At the HSE level, Ru in an interstitial position in diamond cubic silicon (charge +1, spin 1/2, about D2d symmetry, nucleus: Si with 4 Si at 2.35 Å, 5.95 Å from the atom with the most spin, mean of 4 alike) (remark: the isotropic part lacks core polarization) shows a weakest principal silicon-29 hyperfine coupling of -3.62 MHz, a middle principal silicon-29 HFC value by magnitude of -3.72 MHz and a ²⁹Si HF tensor principal value Aii (largest in magnitude) of -5.72 MHz.
According to PBEsol + defect scattering theory, a Sc-on-Al antisite in Al2Sc (space group No. 227) (remark: not checked against measurements) has a residual resistivity increase per at.% of defects, dilute limit of 36.1 μΩ cm per at.%.
At the transition-state theory with Eckart tunneling on CCSD(T)//ωB97X-D3(BJ) level, the gas-phase addition of H2O to WOCl4 to form W(OH)2Cl4 (remark: not checked against measurements; may be far slower at low pressure; its basis overbinds saddles with such heavy atoms, so the barrier is probably too low) shows a log10(k∞/cm³ molecule⁻¹ s⁻¹) at 100 °C of -26.8, a log10(k∞/cm³ molecule⁻¹ s⁻¹) at 200 °C of -24.1, a log10(k∞/cm³ molecule⁻¹ s⁻¹) at 300 °C of -22.2 and a log10(k∞/cm³ molecule⁻¹ s⁻¹) at 400 °C of -20.8.
At the HSE06 on r²SCAN geometries level, a Ga atom (bonded to 4 O; to 5 O without the defect; 2.02 Å from the defect) at an O vacancy holding one H (charge +1; as H on metal; the missing O was bonded to 1 In, 1 Ga and 2 Zn; nearest metals Ga at 2.0 Å, Zn at 2.2 Å, Zn at 2.4 Å, In at 3.0 Å and Ga at 3.1 Å) in amorphous InGaZnO4 (remark: such values missed their lab check; a learned potential made the glass) shows a C_Q (e²qQ/h) of ⁷¹Ga of 33.6 MHz.
At the r²SCAN on r²SCAN+rVV10 geometries level, a C atom (in C4H12NO3Si; bonded to 3 H and Si; one of 2 alike) of the adsorbed product of the step O-SiMe2(NMe2)* + O3 → O-SiMe2(NMeCH2-OOOH)* (earlier: SiMe2(NMe2)2 binds at O-H and loses NMe2 as HNMe2) on silanol-terminated SiO2 (α-cristobalite, (101) face) with 4.9 single ≡Si–OH sites per nm² (coverage 0.61 per nm²) (remark: the product may have lower forms) shows a net Bader charge of the carbon atom in the ground state of -0.88 e, a Bader atomic charge q(C) in the core-hole final state, hole charge counted of -1.42 e, a screening electrons gained by the adsorbate with the core hole (Bader count, which overstates charge transfer) of 0.08 and a highest minus lowest initial-state C 1s core-level shift (CLS) among like atoms of 0.25 eV.
According to transition-state theory on optB88-vdW//r²SCAN+rVV10, diethylzinc adsorbed on a full inhibitor layer of aniline (bound by aniline → C6H6N* + ½ H2; 2.6 per nm²), less one molecule per cell, on bare (110) face of molybdenum (1.54 nm² cell) (remark: not checked against measurements; with estimated vibrations) has an Arrhenius activation energy of molecular desorption at 250 °C of 1.63 eV, a log10 of the molecular desorption rate constant in s⁻¹ at 150 °C of -1.6, a log10 of the molecular desorption rate constant in s⁻¹ at 250 °C of 2.1 and a log10 of the molecular desorption rate constant in s⁻¹ at 350 °C of 4.6.
According to CCSD(T)//PBE0-D3(BJ), the gas-phase reaction Ti(NEt2)(OMe)3 → TiH(OMe)3 + EtN=CHMe (remark: not checked against measurements) has a ΔH‡_298K for a single step of 173.0 kJ/mol.
According to optB88-vdW//rev-vdW-DF2, the surface step [RhO(Me-amd)]_ads → [RhO]_ads + [Me-amd]_ads on the Rh(111) facet (Me-amd: N,N'-dimethylacetamidinate) (remark: this method puts whole depositions too far uphill) has a surface reaction energy ΔE, each adsorbate in its own cell of 0.44 eV.